Computed values

formula, space group, case, theory, volume [Å^3/atom]
Zr-Pd-Au compound ZrPd₃Au₂, Cmmm, -, HSE06, 16.5
Hf2TiTe6, P-3m1, +1% biaxial strain in the (0001) plane, r2SCAN+D3(BJ)-ATM, 30.2